[r2SCAN+rVV10] otherwise H-covered Si(001)-2×1, band of the scissor of SiH2 bonded to Ge and Si (one mode per cell) at the reacting site after the step Si2H6(g) → Si2H5* + H* (at the two atoms of one dimer (bare Si and bare Ge)), 2.4 nm² cell (remark: not checked against measurements; this method's intensities are noisy on Si and Ge, and weak ones by twofold or more; the product may have lower forms): absolute IR intensity A per cell (E-field perpendicular to the surface) = 13 km/mol
[rev-vdW-DF2] amorphous SiO2 surface with 4.1 OH groups per nm², band of the Si-O stretch of OH bonded to Si (mixed with the motion of the slab's own bonds; the lower in wavenumber of 2 such; one mode per cell) at the reacting site before the step O-H* + SiHCl3 → O-SiHCl2* + HCl, cell area 1.5 nm² (remark: not checked against measurements; one small patch, and a learned potential made the glass; less sure, as it couples to atoms that were held): absolute IR intensity A per cell (E-field perpendicular to the surface) = 1.5 km/mol
[rev-vdW-DF2] β-Si3N4(0001) with NH2 and NH coverages of 6.0 and 6.0 nm⁻², band of the N-H stretch of hydrogen-bonded NH bonded to two Si (the higher in wavenumber of 2 such; one mode per cell) at the reacting site after the step N-H* + SiH2I2 → N-SiH2I* + HI, cell area 1.5 nm² (remark: not checked against measurements; the product may have lower forms): absolute IR intensity A per cell (E-field perpendicular to the surface) = 27 km/mol
[GGA-PBEsol] hydroxylated (-111)-oriented monoclinic HfO2 surface with 2.3 × 10¹⁴ terminal and 2.3 × 10¹⁴ bridging OH per cm², band of the bend of OH bonded to Hf (3 modes per cell), cell area 1.3 nm² (remark: not checked against measurements; rough, from few k-points): in-plane IR intensity per cell (x + y) = 260 km/mol